Calculated properties

[r2SCAN with HSE06 band edges] Bi2Pt2O7 (Fd-3m), Cl on O's site, site 48f at 0.42 0.12 0.12, in equilibrium with the phases into which the crystal would decompose (remark: further charges may be stable): defect formation energy with EF halfway between the VBM and CBM = 2.96 eV
[r2SCAN+rVV10 with HSE06 band edges] Sr₂GaSiP (P2₁/m), P_Si defect, under the most favorable growth conditions for the defect (remark: further charges may be stable): defect formation energy with EF halfway between the VBM and CBM = 0.41 eV
[r2SCAN+rVV10 with HSE06 band edges] C15H12Br2N2O3 (Cc), H vacancy, site 4a at 0.25 0.03 0.76, in equilibrium with the phases into which the crystal would decompose (remark: further charges may be stable): defect formation energy with EF halfway between the VBM and CBM = 1.43 eV
[r2SCAN+rVV10 with HSE06 band edges] luzonite-type In₀.₇₅Ga₀.₂₅As (P4̄3m), O_As defect, under the most favorable growth conditions for the defect: defect formation energy with EF halfway between the VBM and CBM = 1.76 eV